Calculated properties

At the B3LYP-D4/C-PCM level, the first intermediate in the aqueous cleavage of the Si-Sb bond of Si(OH)3-SbH2 (a cluster model of antimony-doped silicon) by HF (3 further explicit waters, etchant at 1 mol/L, associative path; at this point: adduct) shows a Si–Sb(leaving group) distance of 2.617 Å, a Si–F bond distance (new bond) of 1.753 Å and a ∠(new bond, bond to LG) of 87 °.

According to DD-r²SCAN, a pair made of C substituting for Si and B substituting for Si in β-Si₃N₄ (total magnetic moment 1 μB for q = 0 and 0 μB for q = -1, metastable configuration at q = 0) (remark: the pair isn't bound at some charges; such values missed their lab check) has a lattice relaxation energy in charge state 0, starting from the relaxed structure of charge state -1 of 0.83 eV, a Huang-Rhys parameter for charge state 0, from the relaxed geometry of charge state -1 of 11, an effective harmonic phonon energy of the q = 0 potential energy curve in the 0/-1 configuration coordinate diagram of 63 meV, a lattice relaxation energy in charge state -1, starting from the relaxed structure of charge state 0 of 1.03 eV, a Huang-Rhys parameter for charge state -1, from the relaxed geometry of charge state 0 of 13 and an effective harmonic phonon energy of the q = -1 potential energy curve in the 0/-1 configuration coordinate diagram of 75 meV.

At the r²SCAN-D4//ωB97X-D3(BJ) level, the product complex of the gas-phase ligand exchange PtHCl(CO)2 + AlH3 → PtH2(CO)2 + AlH2Cl (singlet) (remark: not checked against measurements) shows a H_rel (298 K, separated reactants as zero) of -198.0 kJ/mol.

According to LAK on r²SCAN geometries, an O atom (of a hydroxyl; neighbours Zn at 2.04 Å (which has 4 O), Zn at 2.16 Å (6 O), Zn at 2.19 Å (4 O); H at 0.964 Å; 0.96 Å from the defect) at interstitial H (charge -1; as a hydroxyl; nearest metals Zn at 2.5 Å, Zn at 2.7 Å, Zn at 2.8 Å, Zn at 2.8 Å and Ga at 3.0 Å) in amorphous indium gallium zinc oxide with an atomic ratio of In:Ga:Zn = 1:1:4 (remark: such values missed their lab check; a learned potential made the glass; metals trap two of the electrons, and in HSE06 such forms are almost never as stable as charge +1) has a nuclear quadrupole coupling constant C_Q of ¹⁷O of -8.04 MHz and an electric field gradient asymmetry parameter of 0.41.

According to DFT (PBEsol), Zn-doped polar orthorhombic ZrO₂ (Pca2₁) with Zn on 3.12% of cation sites and charge-compensating vacancies on 1.56% of O sites ((111) film, 0% biaxial strain, one Zr₃₁ZnO₆₃ SQS, lowest-barrier unconstrained switching path found, 32 f.u.) (remark: not checked against measurements) has a polarization switching barrier of 24.2 meV per formula unit.

At the rev-vdW-DF2 level, the band of the antisymmetric C-H stretch of CH3 bonded to N (2 modes per cell) at the reacting site after the step NMe2* → MeN=CH2* + H* (earlier: NMe2 is adsorbed alone) on clean Mo(110) surface (cell covering 1.1 square nanometres) (remark: not checked against measurements; the product may have lower forms) shows an integrated IR absorption intensity per cell, polarised along the surface normal of 4.0 km/mol.

According to binary-encounter-Bethe (BEB) theory on Hartree-Fock orbitals with an ωB97M-V threshold, gaseous AsHF (name: fluorohydridoarsenic) (remark: this method missed its lab check) has a peak value of the total electron ionisation cross-section Q_ion of 4.83 Å².

According to PBEsol at r²SCAN's lattice, a pair made of Li substituting for Ga and In substituting for Ga in alpha-GaN (Cs geometry, charge q = -2) has an interatomic distance d_Li–N from the defect Li, averaged over 4 adjacent N atoms of 2.017 Å.

At the ωB97M-V//ωB97X-D3(BJ) level, the gas-phase dissociative ionization e⁻ + SbCl2(NEtMe) → SbCl(NEtMe)⁺ + Cl + 2 e⁻ (remark: not checked against measurements) shows a thermodynamic threshold (T = 0 K) of 10.25 eV.

According to ωB97X-D3(BJ), the reactant complex of the gas-phase ligand exchange Sn(N(CH3)2)4 + AlCl3 → Sn(N(CH3)2)3Cl + Al(N(CH3)2)Cl2 (calculated as a singlet) has a r(Sn–N) of the scissile bond of 2.14 Å, a Mayer bond order of the reaction's scissile Sn–N bond of 0.60, a r(Al–Cl) of the scissile bond of 2.13 Å, a Mayer bond order of the reaction's scissile Al–Cl bond of 1.03, a r(Sn–Cl) for the bond made in the reaction of 3.41 Å and a Mayer bond order for the tin–chlorine bond established in the course of the reaction of 0.12.

According to HSE06 on r²SCAN geometries, an O atom (bonded to 3 In and 1 Ga at 2.11 to 2.19 Å) in amorphous In-Ga-O with In:Ga = 1:2 (defect-free, melt-quenched sample 5) (remark: such values missed their lab check; a learned potential made the glass) has a nuclear quadrupole coupling constant C_Q of ¹⁷O of 2.68 MHz.

At the r2SCAN meta-GGA level, C on Si's site with added H near the interface of nitrided SiO2 on 4H-SiC(11-20) (0.9 Å into the 4H-SiC from interface 1) (remark: one site in one model; the passivant doesn't stay bonded at the defect; not checked against measurements) shows a dissociation energy to interstitial H 6.8 Å inside the 4H-SiC, Fermi level at the top of the 4H-SiC valence band of 3.26 eV and a H trapping energy relative to the H interstitial 6.8 Å into 4H-SiC (positive = bound), EF at the gap center of 4H-SiC of 3.26 eV.

According to HSE06 hybrid DFT, Cd on Al's site in Al2SbAs (P-4m2) (an ordered alloy, with the pure elements as reservoirs) (remark: not checked against measurements) has a midgap formation energy of 0.99 eV, a lowest-formation-energy charge state at midgap of -1 e and an E_form at the VBM (q = -1) of 1.66 eV.

At the r²SCAN on r²SCAN+rVV10 geometries level, a Cl atom (bonded to Mo; 4.0 Å above the adsorbate-free surface's top heavy atom) of intact adsorbed MoOCl4 on bare (1̄11) surface of monoclinic HfO₂ (areal coverage of 0.76 per square nanometer) (remark: less sure, as electrons probably drifted into a level that the hole pulls down) shows a Bader charge of Cl with the core hole (hole charge included) of 0.12 e and an adsorbate's uptake of Bader electrons in response to core ionisation (overstates the charge transfer) of 0.32.

According to HSE06-D3(BJ)//r²SCAN+rVV10, the etch step H2O2(g) → H2O (near the surface, with no covalent bond to it) + O (on the site's own Si and its neighbour Si), with the surface's Si-Si (the named bond) parted (the first reaction of H2O2 near the Si-Si chain bond of (*Si)(*SiH)2SiF) on Si(110) surface with each topmost Si atom bonded to one H atom (computational cell spanning 1.25 nm² in the surface plane) (remark: r2SCAN+rVV10 missed its lab check on barriers; another bond may react more easily) has an activation energy Ea with respect to the adsorbed reactant state of 1.03 eV, a transition-state energy relative to the separated reactants of 0.80 eV, a reverse activation energy of 5.76 eV and an overall reaction barrier, taken as the greatest climb from any state to one after it of 1.03 eV.

At the RPBE//rev-vdW-DF2 level, the reaction Ru(C6H6)(chd)* → Ru(cyclo[CCHCHCHCHCH])(chd)* + H* on Ru(10-15) precovered with 1.2 chd per nm² (1.69 nm² cell, chd: 1,3-cyclohexadiene) shows an apparent activation energy relative to the gas-phase reactant of 0.85 eV and a change in transition-state energy from the clean surface, with both energies relative to the gas of 1.60 eV.

At the r²SCAN+rVV10 level, a wurtzite GaN (0001) slab model (space group P63mc, 7 cation layers, no substrate) (2×2 surface cell, positive face with 3 OH⁻ added, negative face with 3 H⁺ added, 1 Y replacing Ga per 35 Å² cell, located in the positive face's outermost cation layer) (remark: not checked against measurements) shows a mean change on doping in the bond vectors of cation layer 1, counted from the polarization's positive face of 0.61 Å, a mean change on doping in the bond vectors of cation layer 2, counted from the polarization's positive face of 0.12 Å, a mean change on doping in the bond vectors of cation layer 3, counted from the polarization's positive face of 0.04 Å, a mean change on doping in the bond vectors of cation layer 4, counted from the polarization's positive face of 0.01 Å, a mean change on doping in the bond vectors of cation layer 5, counted from the polarization's positive face of 0.00 Å and a mean change on doping in the bond vectors of cation layer 6, counted from the polarization's positive face of 0.00 Å.

At the ωB97M-V/C-PCM//B3LYP-D4 level, water-induced Ge–O bond scission in aqueous Ge(OH)₃-OGe(OH)₃ (a molecular model of GeO₂) (neat H₂O, associative path, 6 added explicit H₂O) (remark: this method missed its lab check) shows a ΔG of the reactant complex vs. separated reactants (25 °C) of 5.3 kJ/mol, a relative Gibbs energy of TS1 (Ge-O formation, 25 °C, separated reactants taken as zero) of 14.9 kJ/mol, a ΔG of the first intermediate (adduct) vs. separated reactants at 25 °C of 14.1 kJ/mol, a G_rel of intermediate 2 (adduct, 25 °C, reference: reactants at infinite separation) of 46.9 kJ/mol, a Gibbs free energy change for forming the third intermediate (adduct) from the isolated reactants at 25 °C of 24.0 kJ/mol and a ΔG(TS4) vs. separated reactants (Ge–O cleavage, 25 °C) of 25.7 kJ/mol.

At the HSE06 on r²SCAN geometries level, an O atom (bonded to 3 In and 1 Ga; to 3 In without the defect; 3.44 Å from the defect) at an O vacancy (charge 0; the missing O was bonded to 2 In and 2 Ga; nearest metals In at 1.7 Å, Ga at 1.7 Å, In at 2.1 Å, Ga at 2.9 Å and Ga at 3.6 Å) in amorphous In-Ga-O with In:Ga = 2:1 (remark: such values missed their lab check; a learned potential made the glass; includes a lasting rearrangement of the glass) shows a nuclear quadrupole coupling constant C_Q of ¹⁷O of 3.98 MHz.

At the G0W0@ωB97X-D3(BJ)//ωB97X-D3(BJ) level, gaseous BMe2(SMe) (name: (methanethiolato)dimethylborane) shows a BE of occupied level 7 (levels counted from the highest, degeneracies grouped) of 15.0 eV, a BE of occupied level 8 (levels counted from the highest, degeneracies grouped) of 15.1 eV and a BE of occupied level 9 (levels counted from the highest, degeneracies grouped) of 15.7 eV.

According to r²SCAN on r²SCAN+rVV10 geometries, an unsupported (1̄11) nanosheet comprising 6 cationic layers of m-Hf₀.₅Zr₀.₅O₂ (P21/c) (Hf and Zr in alternate planes, 2×1 cell, bare, doped with 1 Si for Hf per 88 Å² cell, dopants in the outermost cation layer) (remark: the same calculation in r2SCAN+rVV10 missed its lab check) has an E_seg (vs. middle of the slab, negative = favorable) of -1.261 eV per Si.

According to RPBE, an O vacancy near the SiO₂/GaN interface, polar faces of GaN (1.2 Å into the amorphous SiO2 from interface 1, the Ga face, (0001), of GaN against SiO2, total charge 0, reaction: the O vacancy + H2 → 2 H on its cations) (remark: one path at one site in one model; not checked against measurements) has a reaction energy ΔEr (EFS − EIS) of -0.36 eV.

At the HSE06 on r²SCAN geometries level, an In atom (bonded to 6 O at 2.13 to 2.37 Å) in amorphous indium gallium zinc oxide with an atomic ratio of In:Ga:Zn = 2:1:2 (defect-free, melt-quenched sample 7) (remark: such values missed their lab check, which had only other elements; a learned potential made the glass) shows a ¹¹⁵In nuclear quadrupole coupling constant (C_Q) of 157 MHz.

At the ωB97X-D3(BJ) level, gaseous Zr(OMe)4(NHMe2)⁺ (doublet, in loosely held pieces, cation of: (dimethylamine)tetramethoxozirconium) (remark: DFT may falsely share the charge between the ion's pieces) shows a ZPE correction of 7.035 eV.

At the r²SCAN+rVV10 on rev-vdW-DF2 geometries level, an ordered monolayer of the thiol C8H18S (R-SH → RS* + ½ H2, R = octyl) on bare ZrN(100) surface (3.82 molecules/nm², 2 per cell) (remark: not checked against measurements) shows a ΔE_rxn per molecule (vs uncoated surface + gas, negative if favourable) of -2.73 eV and a work function of the bare surface of 2.29 eV.

At the DFT (PBEsol) level, P at the coincidence interface of Ir(111) with N-terminated WC-type TaN(0001) (one solute atom per 1.02 nm², matched at 16:13 surface cells, rotated by 13.9°, TaN strained by 2.7% and 2.7%) (remark: not checked against measurements; an idealized interface, with no sites tried inside the TaN) shows a lowest segregation energy, referenced to a substitutional site in bulk Ir (negative values favour segregation) of -2.42 eV.

According to harmonic transition-state theory on optB88-vdW//rev-vdW-DF2, NbI₅(a) → NbI₄(a) + I(a) on Si-terminated NbSi₂(101̄2) predosed to a coverage of 7.8 Cl atoms/nm² (1.53 nm² of surface per periodic cell) (remark: the same calculation in rev-vdW-DF2 missed its lab check on clean surfaces' barriers; the layer has a lower arrangement that the search missed; the surface itself rearranges; counts from the reactant's rearranged layer; the top may be too high, as its layer is in a higher form than the reactant's; any barrier to entering the layer is left out; no saddle, as the path falls straight to the products; may be too fast, as any rise to the separated fragments isn't counted) has a log10 of the reactive sticking coefficient at 300 °C, neglecting site blocking by the layer of 0.0.

According to PBEsol on HSE06 geometries, a pair made of Zr substituting for Y and Al substituting for Y in cubic Y₂O₃ (Ia3̄) (charge 0, spin 1/2, on the Y site with 6 O at a mean 2.28 Å and the Y site with 6 O at a mean 2.28 Å, about C1 symmetry, nucleus: Y with 6 O at 2.24 to 2.42 Å, with the most spin) has an atomic spin population (Voronoi partitioning) of 0.176 electrons.

According to r2SCAN meta-GGA, missing O atom near the interface of amorphous La₂O₃ with amorphous HfO₂ (5.7 Å into the amorphous La2O3 from interface 1, total charge +1, reaction: H in the O vacancy → the vacancy + H on a nearby anion) (remark: one path at one site in one model; may include a change elsewhere in the stack; a lower spin state wasn't relaxed; only H's modes are counted; not checked against measurements) has a ΔZPE of the forward barrier for H of -0.047 eV, a ZPE correction to the forward barrier (D) of -0.033 eV, a ΔZPE of the reverse barrier with hydrogen of -0.158 eV, a zero-point shift of the backward barrier, ²H of -0.111 eV, a change in reaction energy due to zero-point energy, for hydrogen of 0.111 eV and a zero-point energy contribution to ΔE of reaction, with deuterium of 0.078 eV.

According to HSE06 hybrid DFT, a pair made of F substituting for O and F substituting for O in sapphire (Al₂O₃) (charge -1, spin 1/2, about C1 symmetry, nucleus: O with 4 Al at 1.84 to 2.07 Å, 2.98 Å from the atom with the most spin) (remark: this charge is never the stable one) has a ¹⁷O principal hyperfine coupling constant (smallest in magnitude) of -62.0 MHz, an intermediate-magnitude principal value of the ¹⁷O hyperfine tensor of -62.2 MHz, a ¹⁷O HFC principal value Aii (greatest in magnitude) of -88.0 MHz and an A_iso^core(¹⁷O) of 5.95 MHz.

According to r2SCAN meta-GGA, P substituting for Ru in B2 RuAl (remark: not checked against measurements) has a V_rel of 1.9 Å3, a dE_f/dε for biaxial strain in the (001) plane, tension positive of -28 meV/% and a strain derivative of the defect formation energy under uniaxial tension along [100] of -10 meV/%.

At the HSE06 hybrid DFT level, Al_Mo–V_S complex in free-standing monolayer 2H-MoS₂ (remark: such sites, shapes and spins missed their lab check) shows an Al–S bond length to the nearest neighbor (q = -1) of 2.29 Å, an atomic charge of Al by Bader partitioning, total charge -1 of 2.35 e, a total magnetic moment (spin only) in charge state -2 of 1 μ_B, an Al–S bond length to the nearest neighbor (q = -2) of 2.29 Å and an atomic charge of Al by Bader partitioning, total charge -2 of 2.35 e.